First-principles data

r2SCAN meta-GGA gives NaCa$_{2}$SiN$_{3}$ [C2/m] a density of 3.09 g/cm^3 and an energy of cohesion of 4.59 eV atom⁻¹.
r2SCAN+rVV10 predicts that Y$_{2}$BiO$_{2}$ [I4/mmm] has a density of 6.98 g/cm^3, a ΔE vs. competing phases of -71 meV per atom, an energy of cohesion of 6.38 eV atom⁻¹ and a density of states at the Fermi energy of 0.12 per eV per atom.
r2SCAN meta-GGA gives NiZrSe$_{2}$ [P2$_{1}$/m] a density of 6.48 g/cm^3, an energy of cohesion of 4.96 eV atom⁻¹ and a density of states at the Fermi energy of 0.089 per eV per atom.
In the lab, RbPb2Cl5 (monoclinic, P21/c) shows a density of 5.041 g/cm³. DFT (PBEsol) predicts that RbPb$_{2}$Cl$_{5}$ [I4/mcm] has a density of 5.00 g/cm^3.
r2SCAN meta-GGA predicts that CaCdIn$_{6}$ [Fm$\bar{3}$m] has a density of 6.84 g/cm^3, an energy of cohesion of 2.37 eV atom⁻¹ and a density of states at the Fermi energy of 0.46 per eV per atom.
r2SCAN meta-GGA predicts that SrAuGe [P$\bar{6}$m2] has a density of 7.83 g/cm^3, a ΔE vs. competing phases of -3 meV per atom, an energy of cohesion of 3.77 eV atom⁻¹ and a density of states at the Fermi energy of 0.47 per eV per atom.
r2SCAN meta-GGA gives HfMoGe [P-62m] a density of 11.22 g/cm^3, a ΔE vs. competing phases of 86 meV per atom, an energy of cohesion of 5.80 eV atom⁻¹ and a density of states at the Fermi energy of 0.70 per eV per atom.
r2SCAN meta-GGA gives Al$_{5}$Sb$_{2}$As$_{3}$ [I$\bar{4}$m2] a density of 3.95 g/cm^3, a ΔE vs. competing phases of 32 meV per atom and an energy of cohesion of 3.62 eV atom⁻¹.
r2SCAN meta-GGA predicts that SrHg5 [P6/mmm] has a density of 10.95 g/cm^3, a ΔE vs. competing phases of 105 meV per atom, an energy of cohesion of 0.91 eV atom⁻¹ and a density of states at the Fermi energy of 0.42 per eV per atom.
r2SCAN meta-GGA predicts that LiGaAl$_{2}$ [P4/mmm] has a density of 3.45 g/cm^3, an energy of cohesion of 3.02 eV atom⁻¹ and a density of states at the Fermi energy of 0.284 per eV per atom.
Experimentally, AgCd2GaSe4 (orthorhombic wurtzite superstructure) has a density of 5.763 g/cm³ (calculated from lattice parameters). r2SCAN+rVV10 predicts that wurtz-stannite AgCd$_{2}$GaSe$_{4}$ has a density of 5.64 g/cm^3, a ΔE vs. competing phases of 2 meV per atom and an energy of cohesion of 3.08 eV atom⁻¹.
DFT (PBEsol) gives MgTiRhIr [F$\bar{4}$3m] a density of 10.63 g/cm^3 and a density of states at the Fermi energy of 0.09 per eV per atom.